tetragonal (P42/nmc) ZrO2 with Sr on 3.12% of the cation sites, compensating vacancies on 1.56% of the O sites and uncompensated vacancies on 1.56% of the O sites (stress-free, one quasi-random Zr31SrO62 cell) was studied in r²SCAN+rVV10 (remark: not checked against measurements), where its mean optical permittivity equals 5.22.

Within DFT (PBEsol), antipolar orthorhombic Pbca ZrO2 with cation fractions of 6.25% silicon and 6.25% tin (fully relaxed Zr28Si2Sn2O64 supercell, one special quasi-random structure) (remark: not checked against measurements; the monoclinic phase is strongly distorted; a more distorted form of the stress-free monoclinic phase is lower) is found to have an energy relative to the monoclinic phase of 61.5 meV per formula unit.

the gas-phase ion-pair formation e⁻ + AlCl2(SMe) → AlCl2⁻ + SMe⁺ (rearranged) + e⁻ was studied in B2GP-PLYP-D3(BJ)//ωB97X-D3(BJ) (remark: not checked against measurements), where its thermochemical threshold energy at 0 K equals 9.40 eV.

polar orthorhombic (Pca21) Hf0.5Zr0.5O2 ((011) film at 0% biaxial strain, one quasi-random Hf16Zr16O64 cell, uniform polarization reversal with the polar and spacer layers swapping roles) was studied in r2SCAN meta-GGA (remark: the same calculation in r2SCAN+rVV10 missed its lab check; real films switch at far lower fields), where its intrinsic coercive field from the path's steepest slope (forward) equals 13.8 MV/cm and its intrinsic coercive field from the path's steepest slope (backward) equals 13.7 MV/cm.

Within HSE06 ΔSCF on r²SCAN+rVV10 geometries, an F atom (bonded to C; one of 2 alike) of intact adsorbed CHF3 on F-terminated amorphous HfO2 (6.7 F nm⁻²) (at a coverage of 0.84/nm²) (remark: not checked against measurements; one small patch, and a learned potential made the glass; the surface is metastable, as it has a lower form) is found to have a core-level F 1s binding-energy shift (relative to F bonded to C in gaseous CHF3) of -0.04 eV.

The band of the symmetric Si-Cl stretch of Cl bonded to Si (mixed with the skeletal bend at Si bonded to two Cl, O and Si; Si-Si stretch of Si bonded to three Cl and Si; the 3rd highest in wavenumber of 3 such; one mode per cell) at the reacting site after the step O-H* + Si2Cl6 → O-Si(SiCl3)Cl2* + HCl (SiCl3 = trichlorosilyl) on amorphous InGaZnO4 with 6.9 OH per nm² (1.2 nm² cell) was studied in r²SCAN+rVV10 (remark: not checked against measurements; one small patch, and a learned potential made the glass; the product may have lower forms), where its infrared intensity (per cell, field normal to the surface) equals 6.9 km/mol.

One Xe atom in amorphous-phase GeS2 (static structure, most stable location in one simulation box, center-to-nearest-atom distance in undisturbed glass: 3.71 Å, shortest contact: Xe···S 3.74 Å) was studied in r²SCAN+rVV10 (remark: a learned potential made the glass), where its harmonic wavenumber of the guest with the glass held still (highest mode) equals 40 cm-1, its harmonic wavenumber of the guest with the glass held still (2nd highest mode) equals 30 cm-1 and its harmonic wavenumber of the guest with the glass held still (3rd highest mode) equals 20 cm-1.

The point defect Au_Ge in Ge4 S3 Se1 in P-1, #2 (ordered alloy, Wyckoff position 2i with 2 S and 1 Se neighbors at an average distance of 2.48 Å) was studied in DD-RSH-CAM (remark: spin-orbit coupling matters here, and is left out; less sure for a partly filled d or f shell; a charge may not be stable; this method missed its lab check), where its transition level above valence band (+1/0) equals 0.05 eV, its transition level below conduction band (+1/0) equals 1.52 eV, its transition level above valence band (0/-1) equals 0.20 eV and its transition level below conduction band (0/-1) equals 1.37 eV.

A Ga atom (with a share of the trapped electrons; neighbours O at 1.83, 1.89 and 1.90 Å; nearest metal Zn at 2.58 Å; 1.59 Å from the defect) at an O vacancy (charge 0; the missing O was bonded to 1 Ga and 2 Zn; nearest metals Zn at 1.3 Å, Ga at 1.6 Å, Zn at 1.7 Å, Zn at 3.4 Å and Ga at 3.5 Å) in amorphous gallium-zinc oxide (1:2 Ga:Zn) was studied in HSE06 on r²SCAN geometries (remark: such values missed their lab check; a learned potential made the glass), where its quadrupole coupling C_Q of ⁷¹Ga equals 11.3 MHz and its field-gradient asymmetry η equals 0.61.

hcp-Ru STGB (10-12)[1-210] with Ga solute (Ru substitutional site, 2.9 Å off the boundary plane, 1 solute/0.69 nm²) was studied in r2SCAN meta-GGA (remark: this method missed its lab check), where its segregation energy from a substitutional site in bulk Ru (negative if bound) equals -0.25 eV.

The (Y_Al–V_N) defect complex in aluminium nitride (charge -2, spin 1/2, about Cs symmetry, nucleus: N with 4 Al at 1.86 to 1.99 Å, 3.53 Å from the atom with the most spin, mean of 2 alike) was studied in DD-PBE0 on HSE06 geometries, where its isotropic ¹⁴N hyperfine coupling a equals 33.2 MHz, its axial ¹⁴N hyperfine coupling b (A∥ = a + 2b) equals 2.51 MHz and its net spin on the atom (in its Voronoi cell) equals 0.067 electrons.

the reaction of the HF2⁻ anion with SiF3–OSiH3 (model compound for SiO2) that cleaves the Si–O linkage in water (etchant 1 mol dm⁻³, 1 additional explicit solvent water, associative mechanism) was studied in LC-ωPBE-D3(BJ)/SMD//B3LYP-D4 (remark: this method missed its lab check; the change with temperature is unreliable; with so few waters the barrier may be far off), where its log10 of the Eyring rate per bond in s⁻¹ (80 °C, 1 mol/L of etchant) equals 6.8.

AlCpCl2 adsorbed on Al/Cu-terminated η2-CuAl(001) (axes b < c < a) was studied in rev-vdW-DF2, where its shortest bond from adsorbate Al to surface Cu equals 2.31 Å, its shortest bond from adsorbate Al to surface Al equals 2.96 Å, its shortest bond from adsorbate Cl to surface Al equals 2.44 Å, its Al-C bond length within the adsorbate equals 2.08 Å, its longest C-C bond length within the adsorbate equals 1.46 Å and its longest Al-Cl bond length within the adsorbate equals 2.32 Å.

an extra Ir atom in amorphous HfAl2O5 (charge +1, mean over cells) was studied in r2SCAN meta-GGA (remark: a learned potential made the glass), where its Bader charge of Ir (at the start of migration) equals 0.44 e, its net spin moment (at the start of migration) equals 0.0 μB, its distance from Ir to its nearest atom (at the start of migration) equals 2.04 Å and its strain energy of the glass (at the start of migration) equals 2.04 eV.

The (Cl_O–Y_Al) defect complex in α-aluminum(III) oxide in R-3c, #167 (charge +2, spin 1/2, about C1 symmetry, nucleus: Cl with 3 Al at 2.15 to 2.25 Å and 1 Y at 2.55 Å, part of the defect, 6.12 Å from the atom with the most spin) was studied in r²SCAN on HSE06 geometries, where its net spin on the atom (in its Voronoi cell) equals 0.004 electrons.

VC in Fm-3m (in tension along [100], other stresses relaxed) was studied in r2SCAN meta-GGA (remark: this method missed its lab check; in r2SCAN an instability sets in before the peak), where its ideal tensile strength (first peak of the true stress) equals 39.6 GPa and its ratio of the ideal strength to the Young's modulus equals 0.065.

The (Hf_La–N_O) defect complex in hexagonal lanthanum sesquioxide in P-3m1, #164 (charge +1, spin 1/2, on the O site with 6 La at a mean 2.73 Å, about C1 symmetry, nucleus: La with 7 O at 2.35 to 2.85 Å, 4.83 Å from the atom with the most spin) was studied in PBEsol on HSE06 geometries (remark: this charge is never the stable one), where its net spin on the atom (in its Voronoi cell) equals 0.003 electrons.

The reaction Hf-O + HBr → Hf-Br + H-O of one molecule with one Hf-O bond in amorphous-phase HfAl2O5 (at one 2.07 Å bond picked as typical, with the attacked Hf bonded to 7 O, and the leaving O to 1 Al and 2 Hf at angles of 109° and 114° to the bond, before the molecule comes) was studied in r²SCAN+rVV10 (remark: a learned potential made the glass), where its Bader charge of the attacked Hf equals 2.65 e and its Bader charge of the leaving O equals -1.41 e.

Within RPBE//r²SCAN+rVV10, the reaction N-H* + Hf(NMe2)4 → N-Hf(NMe2)3* + HNMe2 (first ligand exchange) on θ-TaN(0001) capped by a complete NH layer in place of the next N plane (0.89 nm² surface cell) (remark: not checked against measurements; its electronic state is in doubt) is found to have an adsorption energy before reaction (negative if bound) of 0.88 eV, a reaction energy (from the separated reactants to the separated products) of 1.06 eV, a reaction energy (from the separated reactants to the separated products, at the best site found) of 0.93 eV and a reaction energy (from the separated reactants to the adsorbed products, before desorption) of 2.77 eV.

zinc blende ZnS doped with 25% Ca on the cation sites (fully relaxed Zn36Ca12S48 supercell, one special quasi-random structure) was studied in r²SCAN+rVV10 (remark: not checked against measurements), where its energy relative to the wurtzite phase equals 30.7 meV per formula unit.

Within DD-RSH-CAM, the point defect Cu_Ta in LiNbO3-type lithium metatantalate (remark: less sure for a partly filled d or f shell; the carriers may be the host's own; a charge may not be stable; this method missed its lab check) is found to have a transition level above valence band (+4/+2) of 2.02 eV and a transition level below conduction band (+4/+2) of 4.52 eV.

The point defect Au_i in gallium monoarsenide (spin state with total moment 1 μB for defect charge 0 and 0 μB for defect charge -1, metastable form of the defect at charge -1) was studied in HISS (remark: one charge is never the lowest (negative U); such values missed their lab check), where its relaxation energy (charge 0, from the geometry of charge -1) equals 0.36 eV, its Huang Rhys factor (charge 0, from the geometry of charge -1) equals 40, its effective phonon energy (charge 0, along the 0/-1 configuration coordinate) equals 9 meV, its relaxation energy (charge -1, from the geometry of charge 0) equals 0.42 eV, its Huang Rhys factor (charge -1, from the geometry of charge 0) equals 42 and its effective phonon energy (charge -1, along the 0/-1 configuration coordinate) equals 10 meV.

Within r²SCAN on r²SCAN+rVV10 geometries, the adsorbed product of the step O-Zr(C5H5)(NMe2)2* → O-Zr(C5H5)(NMeCH2)* + HNMe2 (earlier: ZrCp(NMe2)3 binds at O-H and loses NMe2 as HNMe2) on hydroxyl-covered monoclinic ZrO2(-111) with a bridging OH density of 4.5 × 10¹⁴ cm⁻² (at a coverage of 0.75/nm²) (remark: the product may have lower forms) is found to have a shift of the vacuum level by the adsorbate (relative to the adsorbate-free surface) of 0.01 eV.

An Al atom (in AlCl; bonded to Cl, and to 3 O of the surface) of the adsorbed product of the step O-H* + O-AlMeCl* → (O)2AlCl* + CH4 (earlier: AlMe2Cl monomer binds at O-H and loses Me as CH4) on amorphous Ta2O5 surface at a coverage of 4.7 OH per nm² (at a coverage of 0.79/nm²) was studied in HSE06 ΔSCF on r²SCAN+rVV10 geometries (remark: not checked against measurements; one small patch, and a learned potential made the glass; the surface is metastable, as it has a lower form; the product may have lower forms), where its core-level Al 2p3/2 binding-energy shift (relative to Al bonded to 2 C and Cl in gaseous AlMe2Cl) equals -1.17 eV.

Within r²SCAN+rVV10, the reaction C2H5* → H* + C2H4(g) (β-hydride elimination; the group's β H atom goes to a surface P atom that is bonded to its site) at two bonded surface atoms (Ga-C2H5 and bare P) on otherwise bare GaP(110) (1.25 nm² surface cell) is found to have a zero-point correction to the activation barrier of -0.18 eV and a zero-point correction to the reaction energy (to the separated products) of -0.15 eV.

N at a vacancy of Pt near Pt on Al's site in intermetallic Pt2Al3 in P-3m1, #164 (replacing one 1a Al atom) was studied in LAK + defect scattering theory (remark: not checked against measurements), where its residual resistivity in the dilute limit (averaged over directions) equals 59.8 μΩ cm per at.%.

Within r²SCAN ΔSCF on r²SCAN+rVV10 geometries, a Cl atom (bonded to Si, and to W of the surface; one of 4 alike) of intact adsorbed Si2Cl6 on clean W(110) (at a coverage of 0.88/nm²) (remark: not checked against measurements; at best metastable, as a reacted form is lower) is found to have a core-level Cl 2p3/2 binding-energy shift (relative to Cl bonded to Si in gaseous Si2Cl6, after adding the adsorbate-free surface's work function) of -1.01 eV, an initial-state part of the Cl 2p3/2 shift (relative to Cl bonded to Si in gaseous Si2Cl6, after adding the adsorbate-free surface's work function) of 1.63 eV and a final-state (screening) part of the Cl 2p3/2 shift (relative to Cl bonded to Si in gaseous Si2Cl6, after adding the adsorbate-free surface's work function) of -2.64 eV.

Within r²SCAN-D4/SMD//B3LYP-D4, H3O⁺-assisted Si–C bond cleavage by HF in the low-k organosilicate cluster model Si(OSiH3)2(OH)-CH3 in aqueous solution (3 additional explicit water molecules, 1 M preassociated etchant, associative pathway) (remark: this method missed its lab check; the change with temperature is unreliable) is found to have a log10 of the Eyring rate per bond in s⁻¹ (80 °C, 1 mol/L of preassociated etchant) of -11.3.

Within r²SCAN+rVV10, the band of the bend of SiH bonded to two N and O (the higher in wavenumber of 2 such; one mode per cell) at the reacting site after the step O-SiMe3* + SiH(NMe2)3 → O-SiH(NMe2)2* + SiMe3(NMe2) (earlier: SiMe3(NMe2) binds at O-H and loses NMe2 as HNMe2) on (101)-oriented alpha-cristobalite SiO2 with 4.9 Q3 Si-OH surface sites per nm² (cell area 1.6 nm²) (remark: such values missed their lab check in r2SCAN+rVV10; the product may have lower forms) is found to have a harmonic wavenumber of 889 cm-1.

Within PW6B95-D3(BJ)//ωB97X-D3(BJ), an intermediate of the gas-phase ligand exchange CuI + Al(C2H5)3 → Cu(C2H5) + Al(C2H5)2I (singlet, with both the old and the new bonds) (remark: not checked against measurements) is found to have an enthalpy at 298 K relative to the separated reactants of -145.1 kJ/mol.

Within RPBE on rescaled r²SCAN geometries, a free-standing 2.94 nm thick (0001) film of Ta2N in P-3m1 (18 atomic layers, both faces Ta-terminated and cut 1.26 Å above the next N layer, 300 K, current along [11-20]) (remark: not checked against measurements) is found to have a ballistic conductance per width of 20.8 G₀/nm, a ballistic conductance per cross-sectional area of 0.543 ×10¹⁵ S/m², a ratio to the bulk's ballistic conductance per area of 0.800 and a ratio to the bulk's conductivity (at the same constant relaxation time) of 0.595.

Within r²SCAN+rVV10//rev-vdW-DF2, SiH3 adsorbed on Si-terminated IrSi(011) (axes b < a < c) precovered with 8.9 CH3 per nm² (1.57 nm² cell) (remark: the same calculation in rev-vdW-DF2 missed its lab check on clean surfaces; the layer has a lower arrangement that the search missed) is found to have a formation energy (against SiH4(g) and H2(g)) of -1.03 eV.